DFT results

Rb2GaSb2 [Pnma] was studied in r2SCAN+rVV10, where its mean Bader charge (Rb) equals 0.76 e, its mean Bader charge (Ga) equals 0.09 e and its mean Bader charge (Sb) equals -0.80 e.

Within r²SCAN, Zn6MnZr2 [P-3m1] is found to have a mean Bader charge (Zr) of 1.42 e, a mean Bader charge (Mn) of 0.16 e and a mean Bader charge (Zn) of -0.50 e.

Within r²SCAN, VRu3Si [Cmcm] is found to have a mean Bader charge (V) of 1.24 e, a mean Bader charge (Ru) of -0.59 e and a mean Bader charge (Si) of 0.53 e.

Within r2SCAN+rVV10, K2AgRhBr6 [P-3m1] is found to have a mean Bader charge (K) of 0.88 e, a mean Bader charge (Ag) of 0.52 e, a mean Bader charge (Rh) of 0.72 e and a mean Bader charge (Br) of -0.50 e.

Within r²SCAN, HfNiAl4 [Cmcm] is found to have a mean Bader charge (Hf) of 1.27 e, a mean Bader charge (Ni) of -3.87 e and a mean Bader charge (Al) of 0.65 e.

Within r²SCAN, Sn3Pt4MgBa2 [P-4m2] is found to have a mean Bader charge (Ba) of 1.30 e, a mean Bader charge (Mg) of 1.52 e, a mean Bader charge (Pt) of -1.38 e and a mean Bader charge (Sn) of 0.47 e.

Within r²SCAN, Ga2AgSr [Cmcm] is found to have a mean Bader charge (Sr) of 1.35 e, a mean Bader charge (Ag) of -0.61 e and a mean Bader charge (Ga) of -0.37 e.

Sc5SeS4 [Immm] was studied in r²SCAN, where its mean Bader charge (Sc) equals 1.61 e, its mean Bader charge (Se) equals -1.52 e and its mean Bader charge (S) equals -1.64 e.